DFT results

When atomic I coadsorbed with acetylacetonate on Ir(111) (acac preadsorbed at 3.1 per nm²) (1.61 nm² cell, acac: acetylacetonate) is calculated with rev-vdW-DF2 (remark: the layer has a lower arrangement that the search missed; the search may have missed a lower arrangement of the layer), the sum of net atomic Bader charges over the adsorbate is -0.10 e, the adsorbate-induced work function change is 0.13 eV and the maximum harmonic vibrational wavenumber of the adsorbate is 109 cm-1.
We ran PBEsol ΔSCF on r²SCAN+rVV10 geometries on an O atom (bonded to C and Si, and to Ti of the surface; one of 2 alike) of intact adsorbed Si(nPr)(OMe)3 on TiO2(001) (anatase, hydroxylated, terminal OH at 4.7 nm⁻²) (θ = 0.78 nm⁻²) (remark: not checked against measurements; the real surface's full reconstruction is left out) and found that its core-level O 1s binding-energy shift (relative to O bonded to C and Si in gaseous Si(nPr)(OMe)3) is -0.24 eV.